Calculated properties

| Formula | System | Theory | Remark | +2/0 trap level above the valence band edge of 4H-SiC [eV] | E_C − ε(+2/0) of 4H-SiC [eV] | +2/0 trap level above the valence band edge of amorphous SiO2 [eV] | E_CBM(a-SiO2) − ε(+2/0) [eV] |
|---|---|---|---|---|---|---|---|
| O vacancy near the interface of nitrided SiO2 on 4H-SiC(11-20) | site in the amorphous SiO2 film, 2.6 Å off interface 1, CN = 2 (Si) | hybrid DFT (HSE06) | one site in one model; one charge is only metastable; its rebonding leaves an atom further out short of a bond; not converged with the cell's size; this method missed its lab check | -0.22 | 3.36 | 2.32 | 5.15 |